First-principles data

Crystal  System  Method  Remark  Segregation energy, E$_{seg}$, with the solute at an interstitial site in bulk NiAl as reference (negative for attraction) [eV]
N interstitial solute at the Sigma 5 (310) symmetric tilt grain boundary with tilt axis [001] in CsCl-type NiAl  energetically preferred interstitial position, 0.78 nm² of boundary area per solute atom  r2SCAN meta-GGA  not checked against measurements  -1.37